DFT results

When the reaction O-H* + GeCl4 → O-GeCl3* + HCl on a-SiO2 (4.1 OH/nm²) (cell footprint 1.45 nm², gas pressure set to 10 Pa) is calculated with transition-state theory on ωB97M-V//r2SCAN+rVV10 (remark: not checked against measurements; one patch of a glass that a learned potential made; the slab has a lower form), the Arrhenius-form activation energy for release of the gaseous product from the surface at 250 °C is 0.24 eV and the log10 of the desorption rate constant of the gaseous product in s⁻¹ at 250 °C is 13.0.